DFT results

Calculations on a neutral Ga-on-Ge antisite in CaRh3GaGe in P-6m2 (36-atom cell, from the pure elements) with hybrid DFT (HSE06) (remark: doubtful: it includes the strain energy of another functional's geometry) yield an energy of formation of 0.27 eV. Calculations on Cu incorporated on the Zn sublattice in ZnTa$_2$N$_4$ in I4$_1$/amd (1 in 4) with hybrid DFT (HSE06) (remark: doubtful: it includes the strain energy of another functional's geometry) yield a substitutional energy of 2.62 eV. Calculations on the (010) surface of Ba2RuO2Se2 in C2/m (6.0 Å film) with DFT (r2SCAN) yield an average nearest-neighbor distance of 2.257 angstrom, a film thickness measured between the outermost atomic centers of 4.499 angstrom and a smallest interatomic separation of 1.841 angstrom. With N12, we obtain for LiTlHgTe$_2$ in C2/m (remark: doubtful: it includes the strain energy of another functional's geometry) a heat of formation of -0.36 eV per atom. Calculations on a (110)-oriented surface of Ti$_2$InAl in P4/mmm (8.1 Å film) with DFT-PBEsol yield a vacuum work function of 4.12 eV. With DFT (r2SCAN), we obtain for a (010)-oriented surface of InGa$_2$P$_2$Sb in Cm (4.1 Å film) a γ$_{surf}$ of 0.52 J/m^2. Calculations on Hg incorporated on the Zn sublattice (site 2 of 2) in Zn$_3$Ta$_2$O$_8$ in C2/c (1 in 6) with hybrid DFT (HSE06) yield a substitutional energy of 3.12 eV. Calculations on PtAuGa$_2$ in Pmc2$_1$ with optPBE-vdW yield an electronic density of states near the Fermi level (within about 0.4 eV) of 0.306 states/eV per atom. With MACE-MPA-0 (machine-learned potential), we obtain for a (010)-oriented surface of Ba$_2$SrReO$_6$ in C2/m (8.9 Å film) a γ$_{surf}$ of 0.80 J/m^2. With vdW-DF-C09, we obtain for Ag substituting for Au (next to 12 Au) in NiAu3 in P4/mmm (1 in 24) an electronic density of states near the Fermi level (within about 0.4 eV) of 0.935 states/eV per atom. With EV93, we obtain for Fe$_6$Co$_5$NiPt$_2$ in Amm2 a net magnetization of 1.89 Bohr magnetons per atom. Calculations on the (11-20) surface of SrMgZn in P-6m2 (4.8 Å film) with DFT-PBEsol (remark: doubtful) yield an electronic density of states near the Fermi level (within about 0.2 eV) of 0.866 states/eV per atom. With DFT (LDA), we obtain for substitutional Ca in beta-Co (1 in 27) an electronic density of states near the Fermi level (within about 0.4 eV) of 1.220 states/eV per atom, a spin polarisation of the electronic states near the Fermi level of -48.05 % and a largest atomic spin magnetic moment of 1.583 μB. With DFT-PBEsol, we obtain for Cl substituting for F (6-fold site) in Ce2SeF4 in R-3m (25% Cl) a net μ$_{spin}$ per cell of 2 μB and a largest atomic spin magnetic moment of 0.920 μB. With DFT (LDA), we obtain for P incorporated on the Se sublattice in Y$_6$Te$_3$Se$_2$ in C2/m (1 in 6) (remark: doubtful: it includes the strain energy of another functional's geometry) a substitutional energy of 0.10 eV. Calculations on Zr$_4$Nb$_2$C$_3$N$_3$ in C2/m with hybrid DFT (HSE06) yield an electronic density of states near the Fermi level (within about 0.4 eV) of 0.210 states/eV per atom.